At the r²SCAN+rVV10 level, monoclinic P21/c HfO₂ doped with 6.25% Ti on the cation sites (clamped to the polar phase's (111) plane at -2% biaxial strain, in its own lowest orientation, one quasi-random Hf30Ti2O64 cell) (remark: the monoclinic phase is strongly distorted) shows a mean bond length at Ti sites of 1.953 angstrom.
At the r²SCAN+rVV10 level, α-PbO2-type TiO2 with 4 Sb for Ti and 1 Ti vacancy in 16 formula units (lowest arrangement found, stress-free, space group C2) (remark: not checked against measurements; the α-PbO2-type cell's phonons weren't tested) shows an average distance from Ti to its bonded neighbors of 1.931 angstrom, a Ti-site ECoN of 5.2, an average distance from Sb to its bonded neighbors of 1.982 angstrom and a Sb-site ECoN of 5.9.